Computed values

C1 Co1 Mg1 Ni2 (space group P4/mmm), sheared by +1.5% between the [100] and [001] axes | DFT (PBEsol) | calculated band gap: 0.0 eV
Ge2 S2 Sc2 Te3 (space group Cm), external pressure of 1.5 GPa | HSE06 hybrid DFT | calculated band gap: 1.1 eV